Calculated properties

When Mo₃AlC₂ MAX phase is calculated with PBEsol, the unit-cell parameter a is 3.029 Å, the cell length c is 18.41 Å, the mass density is 7.693 g/cc and the average nearest-neighbor distance ⟨dNN⟩ is 2.214 Å.
When cadmium orthosilicate (Cd₂SiO₄) [No. 139] is calculated with PBE, the formation energy from the elements is -1.6 eV/atom.
We ran PBE on a free-standing 2D crystal of LuNbN₂Br₂ (on the lattice of ScNbN2Br2) (remark: doubtful) and found that its ionisation energy is 6.6 eV.
When Pt₄GeSi₃ [No. 26] (-2% uniaxial strain along [010]) is calculated with r2SCAN, the unit-cell parameter a is 3.661 Å, the b-axis lattice constant is 11.79 Å, the cell length c is 5.688 Å, the mass density is 12.67 g/cc, the average nearest-neighbor distance ⟨dNN⟩ is 2.425 Å and the minimum distance from Ge to its nearest neighbors is 2.485 Å.